Calculated properties

Formula	Symmetry	Case	Theory	Remark	Result
bare ($\bar{1}$11)-oriented monoclinic ZrO$_{2}$ surface	-	ordered monolayer of the thiol C12H23F3S (R-SH → RS* + H*, R = 12,12,12-trifluorododecyl, H* on a surface anion), areal density 4.51 nm⁻², 2-molecule supercell	BEEF-vdW on rev-vdW-DF2 geometries	this kind of calculation missed its lab check; such changes were mostly too negative; protons moved, so the layer isn't quite the equation's product	coating-induced vacuum level shift without band bending 0.97 eV
the aqueous equilibrium [TiCl(H2O)5]²⁺ ⇌ [TiCl(OH)(H2O)4]⁺ + H⁺	-	-	r2SCAN-D4/SMD//B3LYP-D4 with no outer waters and a literature proton hydration energy	the same calculation in ωB97M-V/SMD missed its lab check; the method's mean absolute error on like measurements is 4.0 log units	pKa (25 °C) -3.1
baddeleyite-type hafnium oxide	-	Sr-on-Hf substitution next to a W-on-Hf substitution, charge 0, atom: O with 1 W at 1.83 Å, 1 Hf at 2.21 Å and 1 Sr at 2.49 Å, 1.8 Å from the defect	HSE06 ΔSCF on r2SCAN geometries	such values missed their lab check	O 1s XPS chemical shift vs. the equivalent site in the defect-free crystal 0.68 eV; O 1s XPS chemical shift vs. the mean of all oxygen sites in the defect-free crystal 0.42 eV
reaction Ir(hfac)(CO)2(g) + (CH3)2NNH2(g) → Ir(s) + 2 CF3CHO(g) + CH3NCH2(g) + HCN(g) + 2 CO(g) + 1/2 H2(g)	-	hfac: hexafluoroacetylacetonate	CCSD(T) with measured sublimation enthalpies	-	298 K reaction enthalpy 2.63 eV
clean Si(111) 2×2, adatom/rest-atom reconstructed	-	O atom (bonded to H and C, and to Si of the surface) of intact adsorbed MeOH, coverage 0.65 × 10¹⁴ cm⁻²	r2SCAN on r2SCAN+rVV10 geometries	the real surface's full reconstruction is left out; less sure, as electrons probably drifted into a level that the hole pulls down	Bader charge on O in the core-hole state, including the charge of the hole -0.83 e; Bader electrons gained by the adsorbate upon core-hole creation (overestimates the charge transfer) 0.27
reaction Mo(N(CH3)2)4* → Mo(N(CH3)2)3* + N(CH3)2* on Mo/Si-terminated tetragonal MoSi2(110)	-	-	rev-vdW-DF2	this method puts whole depositions too far uphill	reaction energy relative to isolated adsorbed species, without coadsorbate interactions -0.58 eV
amorphous GeO2	-	one H2O molecule, at one cell's bottleneck, centred 2.72 Å from the nearest atom of the undisturbed glass, closest contact H to O 1.99 Å	r2SCAN on r2SCAN+rVV10 geometries	not checked against measurements; a learned potential made the glass; what the saddle joins is unconfirmed; one of the path's saddles is unconfirmed, so the barrier may be too low; a lower path may be missing	activation energy for permeation, from the gas phase to the top of the easiest path through the glass -0.13 eV; diffusion barrier (highest point on the lowest-barrier path through the glass, relative to the lowest-energy site) 0.70 eV
(0001)-oriented wurtzite-type Zn$_{0.67}$Mg$_{0.33}$O between Ru(0001) electrodes at zero bias	-	8 cation planes thick, ordered alloy with zigzag chains of the rarer cation, hcp Ru strained to fit the film, abrupt single-domain model, planes counted from the interface that the polarization points away from	r2SCAN+rVV10	not checked against measurements	N(E$_{F}$) in cation plane 7 0.0073 per eV per cation; N(E$_{F}$) in cation plane 8 0.058 per eV per cation
non-crystalline In–Ga–Zn oxide with [In]:[Ga]:[Zn] = 5:1:6	-	In atom (bonded to 6 O; 3.74 Å from the defect) at an O vacancy holding one H (charge -1; as H on metal; the missing O was bonded to 4 In; nearest metals In at 1.5 Å, In at 2.1 Å, In at 2.2 Å, In at 2.5 Å and Zn at 3.7 Å)	LAK on r2SCAN geometries	such values missed their lab check, which had only other elements; a learned potential made the glass; it may ionize in a larger cell; metals trap two of the electrons, and in HSE06 such forms are almost never as stable as charge +1	indium-115 quadrupolar coupling C_Q 257 MHz
PH3 adsorbed on bare Ru(10-10)	-	coverage 1.09 per nm², intact	r2SCAN+rVV10	at best metastable, as a reacted form is lower in r2SCAN+rVV10	surface deformation energy 0.03 eV; adsorbate preparation energy 0.04 eV; E$_{int}$ between the deformed adsorbate and surface -1.99 eV; E$_{ads}$,nl (nonlocal dispersion part of the adsorption energy) -0.24 eV; ΔZPE_ads 0.08 eV; highest harmonic ν̃ of the adsorbate 2391 1/cm
luzonite-type Ga$_{3}$AlAs$_{4}$	-	P interstitial defect, atomically ordered alloy	HSE06 hybrid DFT	a lower state may be missing; this method missed its lab check	q$_{max}$ (stable charge states) 1 e; lowest thermodynamically stable charge state -1 e
bare rutile TiO2(110)	-	ordered monolayer of the thiol C6H6S (R-SH → RS* + H*, R = phenyl, H* on a surface anion), 2.61 molecules per nm², 1 per cell	r2SCAN+rVV10 on rev-vdW-DF2 geometries	this kind of calculation missed its lab check; sensitive to the slab's thickness; such changes were mostly too negative	coating-induced vacuum level shift without band bending -0.48 eV
(CH3)2NNH2* → CH3N(CH2)NH2* + H* on Mo(110) precovered with 2.9 (CH3)3CN/nm²	-	slab cell with a surface area of 1.75 nm²	rev-vdW-DF2	this method missed its lab check on clean surfaces' barriers	transition-state energy relative to the adsorbed reactant 0.40 eV
protonolysis reaction Sc(OH)$_{2}$Cl(g) + H$_{2}$O(g) → Sc(OH)$_{3}$(g) + HCl(g)	-	-	collision-limit rate theory on r2SCAN-D4//ωB97X-D3(BJ)	the same calculation in ωB97M-V missed its lab check on rates; no saddle was found, and the real rate may be far lower; a structure keeps a stray imaginary mode	decadic logarithm of an upper limit on the reaction rate constant in cm³ per molecule per second at 100 °C in the high-pressure limit -16.8; decadic logarithm of an upper limit on the reaction rate constant in cm³ per molecule per second at 200 °C in the high-pressure limit -15.2; decadic logarithm of an upper limit on the reaction rate constant in cm³ per molecule per second at 300 °C in the high-pressure limit -14.1; decadic logarithm of an upper limit on the reaction rate constant in cm³ per molecule per second at 400 °C in the high-pressure limit -13.4
PtSi(011) slab with one Nb atom substituted at the Pt site 1.0 Å below its Si-terminated surface	-	b < a < c setting	BEEF-vdW on rescaled rev-vdW-DF2 geometries	the same calculation in rev-vdW-DF2 missed its lab check on pure metals	substitution energy of Nb for Pt relative to bulk Nb and bulk Pt 1.17 eV; E$_{seg}$ (vs. equivalent site 4.0 Å deep, negative when this site is preferred) 0.42 eV
titanium disilicide (TiSi$_{2}$)	Fddd, orthorhombic	Ir-on-Ti substitution	RPBE on r2SCAN geometries	not checked against measurements	solution energy of Ir relative to bulk Ir and bulk Ti 0.68 eV
Al(CH$_{3}$CH(CH$_{2}$)CH$_{3}$)2(CH$_{2}$CHCH$_{2}$)* → Al(CH$_{3}$CH(CH$_{2}$)CH$_{3}$)2* + CH$_{2}$CHCH$_{2}$* over Al-terminated NiAl(100)	-	-	rev-vdW-DF2	-	aluminum-carbon distance in the activated complex (bond being broken) 2.94 Å; magnitude of the imaginary frequency at the transition state in the rigid-slab approximation 39 1/cm; net QTAIM charge on the adsorbate in the transition state -2.04 e; ΔZPE‡ (forward) 0.03 eV
amorphous Ga-Zn oxide (Ga:Zn = 5:1)	-	O atom (bonded to 3 Ga; 3.66 Å from the defect) at interstitial H (charge -1; as a hydroxyl; nearest metals Ga at 2.3 Å, Ga at 2.6 Å, Ga at 2.7 Å, Zn at 3.0 Å and Ga at 3.2 Å)	HSE06 on r2SCAN geometries	such values missed their lab check; a learned potential made the glass; metals trap two of the electrons; includes a lasting rearrangement of the glass	¹⁷O C_Q 5.36 MHz
[VO$_{2}$(C$_{2}$H$_{4}$O$_{2}$)$_{2}$(H$_{2}$O)$_{2}$]+ (solvent: water)	-	distorted octahedral, singlet, ligand bound by 2 carboxyl O, protonated at carboxyl O ×2; ligand, in any protonation state: acetate	B3LYP-D4/C-PCM with no outer waters	-	highest ν$_{harm}$ 3794 1/cm
gas-phase dissociative electron attachment e⁻ + RhCp(NCMe) → Rh(NCMe) + Cp⁻	-	NCMe: acetonitrile	ωB97M-V//ωB97X-D3(BJ)	not checked against measurements	thermochemical reaction threshold ΔE(0 K) 1.57 eV
theta-alumina	-	F-on-O substitution next to a H interstitial defect, charge -1, spin 1/2, on the O site with 3 Al at a mean 1.83 Å, about C1 symmetry, nucleus: F with 3 Al at 1.88 to 2.02 Å and 1 H at 2.05 Å, part of the defect, 1.93 Å from the atom with the most spin	HSE06 hybrid DFT	this charge is never the stable one; in a test radical the isotropic part was over 25% off the all-electron value	smallest-magnitude principal value of the ¹⁹F hyperfine tensor 809 MHz; principal value of A(¹⁹F) with the second-largest magnitude 815 MHz; largest-magnitude ¹⁹F HFC tensor principal component 967 MHz; core contribution to the ¹⁹F Fermi-contact hyperfine coupling -16.6 MHz
the gas-phase protolysis Al(CH3O)2(CH3) + CH3OH → Al(CH3O)3 + CH4	-	-	ωB97X-D3(BJ)	-	bond length r(Al–C) (reactant 1, reacting bond) 1.94 Å; Mayer bond index for the Al-C bond that reacts in the first reactant 1.12; Hirshfeld partial charge on the Al atom of the first reactant 0.66 e; H–O interatomic distance for the bond undergoing reaction in the second reactant 0.96 Å; BO_Mayer(H–O) of the reacting bond in reactant 2 0.98
bixbyite indium oxide	Ia$\bar{3}$, cubic	Al-on-In substitution next to a N-on-O substitution, charge +2, spin 1/2, on the In site with 6 O at a mean 2.19 Å, about C1 symmetry, nucleus: O with 1 Al at 1.96 Å and 3 In at 2.17 to 2.22 Å, 2.82 Å from the atom with the most spin	HSE06 hybrid DFT	-	atomic p spin population ρ$_{p}$ (PAW sphere) 0.017 electrons
perovskite BaZrO3 with 4 Sn for Zr in 8 formula units	-	one quasi-random cell, stress-free, space group P2/m, pseudocubic axes a ≤ b ≤ c, single domain at 0 K and fixed strain	DFT-LDA	the same calculation in r2SCAN+rVV10 missed its lab check; its symmetry isn't settled	avg. static dielectric constant κ 29.0; static dielectric constant along a 28.7; zero-frequency dielectric constant for E ∥ b 29.4; static dielectric tensor component ε$_{cc}$ 28.8